Relaxed structures from a DFT study of these cases:
- interstitial Cl in TiB2 (P6/mmm)
- a neutral B vacancy in TiB2 (P6/mmm)
- Cl trapped at a vacancy of B in TiB2 (P6/mmm)
- a neutral Ti vacancy in TiB2 (P6/mmm)
- Cl trapped at a vacancy of Ti in TiB2 (P6/mmm)
- Cl migration by the interstitial mechanism in TiB2 (P6/mmm)

They can include metastable forms, forms that only their symmetry keeps from distorting, and reference structures, such as a clean host or a free molecule. Many lattices were held, and may come from another functional. Learned potentials proposed many of the starting structures, and made any amorphous part.

A supercell (128 B, 1 Cl and 63 Ti atoms), relaxed in r2SCAN:
192
Lattice="12.1089 0 0 -6.0545 10.4866 0 0 0 12.9074" pbc="T T T"
Ti 3.045 0.006 0.002
Ti 6.054 0.001 0.001
Ti 9.062 0.007 0.002
Ti 1.505 2.591 0.002
Ti 4.537 2.619 0.001
Ti 7.57 2.619 0.001
Ti 10.603 2.591 0.002
Ti -0.001 5.232 0.001
Ti 3.023 5.236 0
Ti 9.084 5.237 0
Ti 6.053 5.253 0
Ti -1.515 7.865 0
Ti 1.512 7.865 0
Cl 6.05 9.605 0.05
B 1.521 0.873 1.643
B 4.543 0.878 1.622
B 7.564 0.878 1.622
B 10.586 0.873 1.644
B -0.001 1.728 1.622
B 3.028 1.747 1.629
B 9.079 1.747 1.628
B 6.054 1.753 1.618
B -0.001 3.479 1.621
B 3.025 3.491 1.615
B 6.054 3.5 1.613
B 9.083 3.491 1.615
B -1.511 4.36 1.615
B 1.509 4.36 1.615
B 4.538 4.371 1.616
B 7.569 4.371 1.615
B -1.511 6.113 1.615
B 1.51 6.113 1.616
B 4.535 6.118 1.62
B 7.572 6.119 1.62
B -3.023 6.99 1.617
B -0.001 6.989 1.614
B 3.021 6.99 1.617
B 6.053 6.992 1.641
B -3.016 8.743 1.632
B 0 8.738 1.617
B 3.015 8.743 1.633
B -1.508 9.616 1.621
B 1.507 9.616 1.621
B 6.054 8.742 1.815
B -4.473 9.643 1.769
B 4.472 9.643 1.771
Ti 6.054 0.004 3.234
Ti -1.515 2.624 3.237
Ti 1.515 2.624 3.237
Ti 4.547 2.631 3.234
Ti 7.561 2.631 3.233
Ti -3.024 5.241 3.227
Ti -0.001 5.245 3.232
Ti 3.022 5.24 3.229
Ti 6.054 5.249 3.229
Ti -4.524 7.861 3.244
Ti -1.505 7.863 3.235
Ti 1.504 7.864 3.235
Ti 4.522 7.862 3.243
Ti -0.001 0.021 3.275
Ti 3.057 0.013 3.263
Ti 9.05 0.014 3.263
B 4.545 0.879 4.849
B 7.563 0.879 4.849
B 6.054 1.753 4.846
B -0.001 3.499 4.845
B 3.028 3.5 4.845
B 6.053 3.499 4.841
B 9.079 3.5 4.845
B -1.514 4.372 4.844
B 1.512 4.372 4.844
B 4.539 4.373 4.844
B 7.568 4.373 4.843
B -1.514 6.117 4.844
B 1.512 6.117 4.844
B 4.538 6.117 4.845
B 7.569 6.117 4.845
B -3.023 6.991 4.847
B -0.001 6.99 4.842
B 3.021 6.991 4.846
B -0.001 8.74 4.848
B 1.518 0.881 4.854
B 10.589 0.881 4.855
B -0.001 1.755 4.852
B 3.031 1.756 4.851
B 9.076 1.756 4.851
B 6.053 6.992 4.852
B -3.021 8.741 4.852
B 3.019 8.741 4.853
B 6.054 8.741 4.852
B -4.536 9.616 4.857
B -1.507 9.614 4.852
B 1.506 9.614 4.851
B 4.534 9.616 4.857
Ti -0.001 0.003 6.454
Ti 3.032 0.005 6.456
Ti 6.054 0.003 6.456
Ti 9.075 0.005 6.456
Ti -1.516 2.627 6.456
Ti 1.513 2.627 6.456
Ti 4.542 2.629 6.455
Ti 7.566 2.629 6.455
Ti -3.026 5.243 6.454
Ti 0 5.245 6.454
Ti 3.024 5.243 6.454
Ti 6.053 5.244 6.453
Ti -4.537 7.864 6.452
Ti -1.51 7.864 6.454
Ti 1.507 7.864 6.454
Ti 4.537 7.865 6.452
B 1.517 0.878 8.059
B 4.544 0.878 8.062
B 7.563 0.878 8.062
B 10.59 0.878 8.058
B -0.001 1.752 8.061
B 3.029 1.753 8.061
B 6.054 1.751 8.064
B 9.078 1.753 8.061
B -0.001 3.497 8.067
B 3.027 3.497 8.065
B 6.054 3.497 8.067
B 9.08 3.498 8.065
B -1.514 4.37 8.066
B 1.512 4.37 8.066
B 4.538 4.371 8.064
B 7.568 4.371 8.065
B -1.514 6.116 8.065
B 1.512 6.116 8.065
B 4.538 6.114 8.059
B 7.569 6.114 8.059
B -3.023 6.989 8.06
B -0.001 6.989 8.067
B 3.021 6.99 8.06
B 6.053 6.989 8.055
B -3.021 8.739 8.056
B -0.001 8.739 8.062
B 3.019 8.74 8.056
B 6.054 8.738 8.051
B -4.537 9.613 8.052
B -1.508 9.613 8.059
B 1.506 9.613 8.06
B 4.535 9.614 8.053
Ti -0.001 0.01 9.647
Ti 3.05 0.008 9.652
Ti 6.053 0.003 9.677
Ti 9.057 0.009 9.652
Ti 1.514 2.622 9.676
Ti 4.545 2.628 9.677
Ti 7.561 2.628 9.677
Ti 10.594 2.621 9.676
Ti -3.023 5.237 9.68
Ti -0.002 5.243 9.678
Ti 3.021 5.236 9.678
Ti 6.054 5.244 9.676
Ti -4.522 7.853 9.654
Ti -1.505 7.861 9.673
Ti 1.503 7.862 9.673
Ti 4.521 7.854 9.655
B 6.054 8.719 11.059
B 4.487 9.629 11.149
B -4.489 9.629 11.151
B 1.517 0.865 11.277
B 4.543 0.876 11.289
B 7.564 0.876 11.288
B 10.59 0.865 11.276
B -0.001 1.725 11.295
B 3.025 1.743 11.284
B 9.081 1.743 11.284
B 6.053 1.751 11.292
B -0.001 3.476 11.29
B 3.024 3.489 11.294
B 6.053 3.498 11.295
B 9.083 3.489 11.295
B -1.511 4.359 11.295
B 1.509 4.359 11.295
B 4.538 4.368 11.293
B 7.569 4.368 11.293
B -1.512 6.111 11.293
B 1.509 6.111 11.292
B 4.534 6.116 11.284
B 7.572 6.116 11.284
B -3.022 6.989 11.286
B -0.001 6.988 11.295
B 3.021 6.989 11.286
B 6.053 6.99 11.261
B -3.018 8.741 11.275
B -0.001 8.737 11.292
B 3.017 8.741 11.274
B -1.51 9.614 11.288
B 1.508 9.614 11.288
Ti -4.518 7.855 12.899
Ti 4.514 7.852 12.899
